{"formula": "Br4 Cr1 Li2", "sg": "#12", "xc": "HSE06", "shortest Li–X distance (X in the first shell) [Å]": 2.686, "maximum first-shell Li–neighbour separation r_max [Å]": 2.900}
{"formula": "Ca1 S3 Sn1", "sg": "#221", "case": "pressurized to 12 GPa", "xc": "PBEsol", "bulk modulus B [GPa]": 115}
{"formula": "As3 B7 Sb4", "sg": "#146", "case": "under biaxial strain of -3.6% in the (0001) plane, other dimensions fixed", "xc": "HSEsol", "calculated band gap E_g [eV]": 1.2}
{"formula": "Ge7Si", "sg": "P-4m2", "case": "-1.6% biaxial strain in the (001) plane", "xc": "B3LYP", "remark": "doubtful: the k-mesh, or the interpolation on it, may be too coarse", "calculated direct band gap [eV]": 1.653}
{"formula": "Ca1 Mg1 S2", "sg": "#59", "xc": "HSEsol", "calculated band gap E_g [eV]": 2.9}
{"formula": "Cd1 Mg2 Sn1 Te4", "sg": "#82", "xc": "PBE0", "calculated band gap E_g [eV]": 2.0}
{"formula": "Co2 Cu1 In4 Ti4", "sg": "#10", "xc": "PBEsol", "volume per atom [Å³/atom]": 17}
{"formula": "Ta5 V4 W1", "sg": "#123", "xc": "r2SCAN", "heat of formation [eV/atom]": 0.0}
{"formula": "C4H10F4GeS2", "sg": "#14", "case": "pressurized to 4.5 GPa", "xc": "r²SCAN+D3(BJ)", "remark": "doubtful", "directional harmonic mean hole mass ⟨1/m_h*⟩⁻¹ [mₑ]": 7.917}
{"formula": "Co3 Mn2 Si1", "sg": "#65", "case": "ε_biax = +1.5% in the (001) plane", "xc": "PBEsol", "electronic DOS in a window of about ±0.4 eV centered on the Fermi energy [states/eV per atom]": 0.609, "spin polarization ratio near the Fermi energy [%]": 66.68, "largest single-site spin moment (m_max) [μB]": 2.916, "elastic strain energy [meV/atom]": 4.936, "⟨σ_∥⟩ (tension positive) [GPa]": 4.712}
{"formula": "cadmium silicon phosphide chalcopyrite", "xc": "PBEsol", "electron band mass [mₑ]": 0.34}
{"formula": "hexacyanocobaltic acid (CoC6N6H3)", "sg": "#162", "xc": "revTPSS", "remark": "doubtful: it includes the strain energy of another functional's geometry", "heat of formation [eV/atom]": 0.3}
{"formula": "Ca1 Cl6 Sn1", "sg": "#148", "xc": "HSE06", "C33 [GPa]": 39.80, "C44 [GPa]": 18.15, "ν (Hill average)": 0.224, "longitudinal wave velocity of the polycrystalline aggregate [km/s]": 3.444, "transverse acoustic velocity v_T in polycrystalline form [km/s]": 2.054, "θ_D from elastic constants [K]": 224.9}
{"formula": "AlB2N3", "sg": "C2/m", "xc": "r²SCAN+rVV10", "a-axis lattice constant [Å]": 13.72, "b [Å]": 2.661, "cell parameter along the c axis [Å]": 8.119, "theoretical density [g/cm3]": 2.438, "average nearest-neighbor distance [Å]": 1.487, "lattice angle β of the conventional cell [deg]": 123.6}
{"formula": "Cr4 Fe1 Ir4", "sg": "#44", "xc": "LDA", "remark": "doubtful: it includes the strain energy of another functional's geometry", "heat of formation [eV/atom]": -0.1}
{"formula": "Ge5 H10 N2 Te2", "sg": "#15", "case": "pressurized to 6 GPa", "xc": "r²SCAN+rVV10", "volume per atom [Å³/atom]": 12}